Calculated properties

the aqueous cleavage of the Ta-O bond of TaO(OH)2-OTaO(OH)2 (a cluster model of Ta2O5) by Cl⁻ (3 further explicit waters, etchant at 1 mol/L, a path on which the metal first binds the new group) was studied in r2SCAN-D4/SMD//B3LYP-D4 (remark: this method missed its lab check; includes the metal's uptake of water; the metal may hold too few waters; forms with a further bridge, which can be much lower, were left out), where its G_rel of the product complex (25 °C, reference: infinitely separated reactants) equals -43.5 kJ mol⁻¹.

the aqueous cleavage of the Ti-N bond of Ti(OH)3-NHTi(OH)3 (a cluster model of the oxidised surface of a nitride of Ti) by OH⁻ (3 further explicit waters, etchant at 1 mol/L, hydrolysis) was studied in ωB97M-V/SMD//B3LYP-D4 (remark: this method missed its lab check; includes the metal's uptake of water; the metal may hold too few waters; forms with a further bridge, which can be much lower, were left out), where its G_rel of the product complex (25 °C, reference: infinitely separated reactants) equals -116.6 kJ mol⁻¹.

the wet-etch step in which HF in water breaks the Ge-O bond of the SiGe cluster model GeH2(SiH3)-OH (associative pathway, 3 additional explicit waters, etchant concentration 1 mol/L) was studied in r2SCAN-D4/SMD//B3LYP-D4 (remark: this method missed its lab check), where its G_rel of the product complex (25 °C, reference: infinitely separated reactants) equals 12.7 kJ mol⁻¹.

Within ωB97M-V/C-PCM//B3LYP-D4, the aqueous cleavage of the Si-Ge bond of Si(OH)2-Ge on an edge of a ten-atom cage cut from silicon and capped with H, as on a (100) face, with Si elsewhere (a cluster model of SiGe) by F⁻ (associative pathway, 3 additional explicit waters, etchant concentration 1 mol/L) (remark: this method missed its lab check) is found to have a G_rel of the product complex (25 °C, reference: infinitely separated reactants) of -47.5 kJ mol⁻¹.

Within ωB97M-V/C-PCM//B3LYP-D4, the aqueous cleavage of the Si-N bond of Si(NHSiH3)(OH)2-NHSiH3 (a cluster model of silicon nitride) by HO2⁻ (keeping its O-O bond) (3 further explicit waters, etchant at 1 mol/L, associative path) (remark: this method missed its lab check) is found to have a G_rel of the product complex (25 °C, reference: infinitely separated reactants) of -25.8 kJ mol⁻¹.

the HF2⁻-induced splitting of the Si–N bond of the water-solvated silicon nitride cluster Si(OH)3-NH2 (no further explicit waters, etchant at 1 mol/L, associative path) was studied in DLPNO-CCSD(T)/CBS//B3LYP-D4 plus ωB97M-V/SMD solvation (remark: this method missed its lab check; with so few waters the separated reactants lie too high, so the etchant seems too reactive), where its G_rel of the product complex (25 °C, reference: infinitely separated reactants) equals -37.9 kJ mol⁻¹.

aqueous-phase OH⁻ attack cleaving the B–O linkage of a B(OH)2-OSi(OH)3 cluster representing borosilicate glass (associative pathway, 6 additional explicit waters, etchant concentration 1 mol/L) was studied in ωB97M-V/SMD//B3LYP-D4 (remark: this method missed its lab check), where its G_rel of the product complex (25 °C, reference: infinitely separated reactants) equals -19.9 kJ mol⁻¹.

the aqueous cleavage of the Si-N bond of Si(OSiH3)3-NHSiH3 (a cluster model of silicon oxynitride) by H2PO4⁻ (3 further explicit waters, etchant at 1 mol/L, associative path) was studied in PBE0-D3(BJ)/SMD//B3LYP-D4 (remark: this method missed its lab check), where its G_rel of the product complex (25 °C, reference: infinitely separated reactants) equals -9.1 kJ mol⁻¹.